First-principles data

PBEsol ΔSCF on r2SCAN geometries gives the Si_Zr–Al_Zr pair in m-zirconia (charge -1, atom: Al with 6 O at 1.86 to 2.00 Å, part of the defect) (remark: such values missed their lab check, which had only other elements) a core-level Al 2p binding-energy shift (relative to Al on Zr's site at charge -1) of -0.20 eV. rev-vdW-DF2 predicts that a bilayer of GaSe-type GaInS2 (S-Ga-In-S from the bottom) on PtSe2 midway between AbC AbbA and AbC BccB stacking (sites lettered from the bottom, anions in capitals, strained to a common lattice) (remark: not checked against measurements; sensitive to the choice of valence shells) has an energy relative to AbC AbbA stacking of 25.67 meV per unit cell and an interlayer spacing between the facing atomic planes of 3.151 Å. HSE06 gives the point defect Te_i in CdTe (cadmium telluride) (total magnetic moment 1 μB for q = +1 and 0 μB for q = 0) (remark: such values missed their lab check) a relaxation energy (charge +1, from the geometry of charge 0) of 0.25 eV, a Huang Rhys factor (charge +1, from the geometry of charge 0) of 55, an effective phonon energy (charge +1, along the +1/0 configuration coordinate) of 4 meV, a relaxation energy (charge 0, from the geometry of charge +1) of 0.29 eV, a Huang Rhys factor (charge 0, from the geometry of charge +1) of 34 and an effective phonon energy (charge 0, along the +1/0 configuration coordinate) of 8 meV. HSE06 on r2SCAN geometries predicts that InAlP2:Si (P-4m2, 12.5% of Al sites, [Si] = 1.4×10²¹ cm⁻³) (ordered-alloy model without spin-orbit coupling, periodic arrangement of neutral dopant atoms, undoped bulk r2SCAN cell dimensions) (remark: not checked against measurements) has a shift of the valence band edge on doping (aligned at the host's cores) of -0.052 eV, a spectral weight kept by the valence band edge of 99 %, a share of the valence band edge on Si of 0.7 %, a shift of the conduction band edge on doping (aligned at the host's cores) of -0.116 eV, a spectral weight kept by the conduction band edge of 97 % and a share of the conduction band edge on Si of 5.1 %. harmonic transition-state theory on optB88-vdW//rev-vdW-DF2 gives the dissociation of adsorbed HCOOH into adsorbed COOH and H on N(CH3)2-precovered Mo(321) (3.6 N(CH3)2 per nm²) (lateral cell area: 1.11 nm²) (remark: the same calculation in rev-vdW-DF2 missed its lab check on clean surfaces' barriers; any barrier to entering the layer is left out) a log10 of the reaction probability per collision from the gas (300 °C, if the layer doesn't block it) of 0.0. r²SCAN predicts that the nearest metal to an H on metal at an O vacancy holding one H (charge -1; with two electrons trapped on metals) in amorphous InGaZnO_x (In/Ga/Zn molar ratio 3/1/2) (remark: such values missed their lab check, which had only other elements; a learned potential made the glass; most sites may ionize in a larger cell; some sites aren't minima in HSE06; some sites include a lasting rearrangement of the glass; most sites are probably less stable than at charge +1) has a size of the quadrupole coupling C_Q of ¹¹⁵In (mean over 7 sites where that is In) of 235 MHz, a size of the quadrupole coupling C_Q of ¹¹⁵In (lowest of 7 sites where that is In) of 132 MHz, a size of the quadrupole coupling C_Q of ¹¹⁵In (highest of 7 sites where that is In) of 353 MHz, a scatter (1σ) of the size of the quadrupole coupling C_Q of ¹¹⁵In (over 7 sites where that is In) of 80 MHz, a size of the quadrupole coupling C_Q of ¹¹⁵In (mean over the 4 sites where it's bonded to 4 O and 1 H) of 230 MHz and a size of the quadrupole coupling C_Q of ¹¹⁵In (mean over the 3 sites where it's bonded to 5 O and 1 H) of 242 MHz. HSE06 gives C on O's site next to S on O's site in monoclinic HfO2 (P21/c) (charge +1, spin 1/2, on the O site with 3 Hf at a mean 2.08 Å and the O site with 3 Hf at a mean 2.08 Å, about C1 symmetry, nucleus: Hf with 6 O at 2.04 to 2.29 Å and 1 S at 2.62 Å, 3.44 Å from the atom with the most spin) (remark: the isotropic part lacks core polarization) an isotropic ¹⁷⁷Hf hyperfine coupling a of 38.8 MHz and an axial ¹⁷⁷Hf hyperfine coupling b (A∥ = a + 2b) of 4.51 MHz. DD-RSH-CAM + a hydrogenic model with r2SCAN's band mass predicts that Er on Cd's site in wurtzite CdSe (P63mc) (remark: spin-orbit coupling matters here, and is left out; this method missed its lab check; 4f levels left out) has a transition level above valence band (+1/0) of 2.09 eV and a transition level below conduction band (+1/0) of 0.02 eV. transition-state theory on r2SCAN+rVV10 gives the reaction Si-O + NH3 → Si-NH2 + H-O of one molecule with one Si-O bond in amorphous CaMgSi2O6 (at one 1.68 Å bond picked as typical, with the attacked Si bonded to 4 O, and the leaving O to 2 Si and 1 Ca at angles of 89° and 124° to the bond) (remark: not checked against measurements; a learned potential made the glass; other bonds change too; may be several orders of magnitude too high; the search is unsure in glasses with a metal; the highest of 2 saddles; rough, as the saddle's unstable mode wasn't resolved; includes a lasting rearrangement of the glass; no tunnelling or back reaction) a log10 of the rate per bond in s⁻¹ (in equilibrium with the gas at 1 bar, 25 °C) of -31.0. RPBE on r2SCAN geometries gives Pd migration by the vacancy mechanism in TaN (P-62m) (on Ta's site, paired with a vacancy of Ta) (remark: not checked against measurements; activation energies built on it missed their lab check) a migration barrier (along [001]) of 3.39 eV, a upper bound on the migration barrier (in all three dimensions) of 4.83 eV and a top of the highest hop in which the guest moves (above the lowest guest-vacancy pair) of 3.26 eV. rev-vdW-DF2 predicts that the band of the bend of OH bonded to Si and Zr (one mode per cell) at the reacting site after the step Zr-O-H* + HfCl4 → Zr-O-HfCl3* + HCl (earlier: ZrCl4 binds at O-H and loses Cl as HCl, then H2O replaces the grafted group's Cl with OH, releasing HCl (three times)) on low-cristobalite SiO2(101) (single-silanol coverage: 4.9 nm⁻²) (A_cell = 1.6 nm²) (remark: such values missed their lab check in r2SCAN+rVV10; the product may have lower forms) has a harmonic wavenumber of 1081 cm-1. rev-vdW-DF2 gives MoS2 (bottom)/MoS2 (middle)/WS2 (top) in AbA BaB AbA registry (stacking order: bottom → top, anions: uppercase, in-plane lattices: strained to match) (remark: not checked against measurements; this method probably binds layers somewhat too strongly) an interlayer binding energy (per interface) of 22.77 meV/Å². r2SCAN+rVV10 predicts that CF2 adsorbed at the bare WC(0001) surface terminated by W atoms (non-dissociative adsorption, θ = 1.14 nm⁻²) (remark: at best metastable, as a reacted form is lower in r2SCAN+rVV10) has a deformation energy of the surface of 0.12 eV, a deformation energy of the adsorbate of 0.57 eV, an interaction energy of the deformed adsorbate and surface of -3.60 eV, a nonlocal dispersion term of the adsorption energy of -0.27 eV, a zero-point energy change on adsorption of 0.03 eV and a highest harmonic wavenumber of the adsorbate of 839 cm-1. r²SCAN gives the V_Ga–S_O pair in β-gallium oxide (C2/m, #12) (4 O around the Ga site (mean 1.84 Å) and 3 Ga around the O site (mean 1.91 Å), M = 1 μ_B for charge -2, 0 μ_B for charge -3) (remark: one charge is never the lowest (negative U); such barriers missed their lab check, and real ones can be far lower) a classical capture barrier from the configuration-coordinate curves (electron capture at charge -2) of 0.00 eV and a Marcus capture barrier (electron capture at charge -2) of 0.00 eV. PBEsol on HSE06 geometries predicts that the point defect In_P in InP (indium phosphide) (charge -1, spin 1/2, about Cs symmetry, nucleus: In with 3 P at 2.58 Å and 1 In at 2.63 Å, 2.63 Å from the atom with the most spin) has a net spin on the atom (in its Voronoi cell) of 0.006 electrons. r²SCAN gives an excess oxygen atom in a-WN (averaged over cells, excluding ZPE) (remark: not checked against measurements; one hop may have a higher saddle; an unconverged hop may be higher; leaves out a cell with no converged saddle; for H in metallic glasses such barriers are mostly above the measured ones; a learned potential made the glass) an activation energy of diffusion of 2.64 eV. r2SCAN with a full core hole gives an O atom (neighbours In at 2.09 Å (which has 4 O), In at 2.17 Å (6 O), In at 2.24 Å (6 O), In at 2.31 Å (6 O)) in In-Zn-O in the amorphous phase (In:Zn at. ratio 2:1) (defect-free, melt-quenched sample 1, broadened by 1 eV, energy scale aligned to the experimental peak of ZnO) (remark: such values missed their lab check; a learned potential made the glass) an onset of the O K-edge absorption (where the cross-section reaches 0.25 Mb) of 531.45 eV, a centroid of the O K-edge absorption (over 528 to 548 eV) of 538.17 eV, a peak energy of the O K-edge absorption (1st of 2 peaks) of 533.3 eV and a peak energy of the O K-edge absorption (2nd of 2 peaks) of 537.7 eV. rev-vdW-DF2 gives aluminum adatom on a single layer of SnO in vacuum, with no substrate (remark: the same atoms are lower as another defect; depends on the cell's size; not checked against measurements) a formation energy when neutral (from fcc Al) of 1.04 eV. HSE06 predicts that interstitial H near the Si(111)/SiO2 interface (0.1 Å into a-SiO2 from interface 1, 2 Si neighbours at q = +1, 1 Si neighbours at q = -1, EF = E_VBM(Si), vs. H2 molecules) (remark: one site in one model; not checked against measurements) has a formation energy (charge +1) of 0.35 eV and a formation energy (charge 0) of 1.06 eV. r2SCAN on HSE06 geometries predicts that Hf on Al's site in theta-Al2O3 (C2/m) (charge 0, spin 1/2, on the Al site with 6 O at a mean 1.93 Å, about Cs symmetry, nucleus: Al with 4 O at 1.76 to 1.79 Å, 3.0 Å from the atom with the most spin, mean of 2 alike) (remark: the isotropic part lacks core polarization) has an isotropic ²⁷Al hyperfine coupling a of 15.2 MHz and an axial ²⁷Al hyperfine coupling b (A∥ = a + 2b) of 5.60 MHz. HSE06//r2SCAN+rVV10 predicts that the reaction O(g) → O(surface) on Ge(100)-(2×1):Cl (one Cl per dimer atom) with 3.1 O per nm² adsorbed (A = 1.28 nm² per surface cell) (remark: r2SCAN+rVV10 missed its lab check on metals; a rebuilt layer, which a real surface needn't reach) has a mean reaction energy (from zero up to this coverage) of -4.92 eV. PBEsol on HSE06 geometries gives the point defect S_N in AlN (aluminum nitride) (charge 0, spin 1/2, about Cs symmetry, nucleus: Al with 4 N at 1.90 to 1.93 Å, 2.66 Å from the atom with the most spin, mean of 2 alike) a quadrupole coupling eQVzz/h of ²⁷Al of 1.82 MHz and a net spin on the atom (in its Voronoi cell) of 0.094 electrons. r²SCAN gives an O atom (bonded to 2 In and 1 Ga; 2.98 Å from the defect) at an O vacancy holding two H (charge 0; as two H on metals; the missing O was bonded to 4 In; nearest metals In at 2.2 Å, In at 2.2 Å, In at 2.3 Å, In at 2.4 Å and Ga at 3.7 Å) in In-Ga-O in the amorphous phase (In:Ga at. ratio 2:1) (remark: not checked against measurements; a learned potential made the glass; with the core hole its sign may differ) an initial-state O 1s binding-energy shift (relative to its element's mean in the defect-free film) of -0.15 eV and an initial-state O 1s binding-energy shift (relative to the same atom without the defect) of 0.06 eV. PBEsol on r2SCAN geometries predicts that the point defect Co_Si in RhSi (rhodium silicide) (Pnma, #62) (chemical potentials bounded by the elemental phases or spontaneous vacancy formation, competing compounds not considered) (remark: not checked against measurements) has a solution energy (Rh-rich, Co from bulk Co) of 1.46 eV and a solution energy (Si-rich, Co from bulk Co) of 3.23 eV.